Calculated properties

With HSE, we obtain for TaSbO5 (P4/n, #85) a computed direct gap Eg,dir of 4.384 eV. With GGA-PBEsol, we obtain for NiIn2 (Fm-3m) (+1% biaxial strain in the (001) plane) an average volume per atom of 19.4 Å3/atom. With r²SCAN, we obtain for Pb6STe5 (C2/m, #12) (remark: doubtful: it includes the strain energy of another functional's geometry) a ΔHf of -0.51 eV atom⁻¹. With HISS, we obtain for Y2ZnIn (P4/mmm, #123) (+2.4% uniaxial deformation along [001]) an average volume per atom of 24.8 Å3/atom. With HSE, we obtain for ordered PbS0.5Se0.5 (I-42d, #122) (remark: doubtful) a harmonic mean of the directional hole effective masses of 0.565 m0. With PET-MAD-S 1.6 (machine-learned potential), we obtain for BaSrAuAs (F-43m, #216) a ΔHf of -1.11 eV atom⁻¹. Calculations on Zr2PdPt3Al2 (P3m1, #156) with r²SCAN yield a density ρ of 11.24 g cm⁻³, a ⟨dNN⟩ of 2.640 angstrom, an a-axis lattice constant of 4.274 angstrom, a unit-cell parameter c of 8.667 angstrom and a mean distance between the platinum site and the 11 closest atoms of 2.790 angstrom. Calculations on MgHg2MnTe4 (P-4m2) with EV93 (remark: not the ground state) yield a computed energy band gap of 0.48 eV. Calculations on PbZnBr2I2 (C2/m, #12) with MACE-MPA-0+D3(BJ) (machine-learned potential) yield a polycrystalline shear modulus in the Voigt-Reuss-Hill approximation of 8.41 GPa, an E_Hill of 21.67 GPa and a Voigt-Reuss-Hill Poisson ratio ν_VRH of 0.288. Calculations on Hg2Zn3S2Te3 (R3m) with GGA-PBEsol yield a C44 of 17.28 GPa, a Voigt-Reuss-Hill Poisson ratio ν_VRH of 0.337, a longitudinal sound speed in the polycrystalline material of 3.469 km/s, a polycrystalline shear wave velocity of 1.721 km/s and an elastic Debye temperature θD of 192.2 K. With HSE, we obtain for BaInAlGe2 (P3m1, #156) (remark: without LO-TO splitting) a maximum zone-center phonon frequency (no LO-TO splitting) of 259 cm-1. With HSE, we obtain for ordered ZnS0.5Te0.5 (R3m, #160) (shear strain of +1.8% between the [0001] and [1-100] directions) a ⟨dNN⟩ of 2.447 angstrom, a shortest S–X distance (X in the first shell) of 2.338 angstrom and a distance from sulfur to the furthest atom in its first coordination sphere of 2.461 angstrom. With r²SCAN, we obtain for Cd2Hg2ZnSe5 (Cm) (-0.75% biaxial strain in the (001) plane) an average volume per atom of 27.6 Å3/atom. With LDA, we obtain for Sn2Ge4SiC (Fmm2) a ΔHf of 0.33 eV atom⁻¹. With MS2, we obtain for CuAl5 (P2/m, #10) an average DOS within approximately ±0.2 eV of the Fermi level of 0.370 states/eV per atom. With HSE, we obtain for Cs2CdCl2Br2 (I4/mmm, #139) (remark: without LO-TO splitting) a maximum zone-center phonon frequency (no LO-TO splitting) of 189 cm-1. Calculations on ordered Ga0.5Al0.5As0.5Sb0.5 (Pmc2_1, #26) with TASK yield a me* of 0.13 m0. Calculations on ordered Ti0.5Zr0.5C (R-3m, #166) with HSE yield a computed energy band gap of 0.00 eV. With r²SCAN, we obtain for ScIn2N3 (P3m1) a computed energy band gap of 1.00 eV. Calculations on Li4SSe (P4/mmm) with GGA-PBEsol yield a C13 of 19.35 GPa, a C33 of 76.87 GPa, a C44 of 30.82 GPa, a Voigt-Reuss-Hill Poisson ratio ν_VRH of 0.190, a longitudinal sound speed in the polycrystalline material of 5.761 km/s and a polycrystalline shear wave velocity of 3.564 km/s. Calculations on mercury telluride (F-43m, #216) ((001) plane strained biaxially by -4.5%, remaining dimensions unchanged) with GGA-PBEsol yield an E_strain of 46.06 meV per atom and a mean in-plane normal stress in the tension-positive convention of -5.098 GPa. Calculations on Hf2ZrC2 (R-3m, #166) with PET-OMAD-S (machine-learned potential) (remark: without LO-TO splitting) yield a maximum zone-center phonon frequency (no LO-TO splitting) of 584 cm-1. Calculations on CoAlGe (P4/nmm) with OFR2 yield an average DOS within approximately ±0.2 eV of the Fermi level of 0.363 states/eV per atom, a spin polarization near EF of 36.21 % and a maximum site-projected spin moment of 0.528 Bohr magnetons. With AM05, we obtain for InAl4SbAs4 (Imm2) (+1.5% biaxial strain in the (001) plane, other dimensions held) a computed direct gap Eg,dir of 0.780 eV.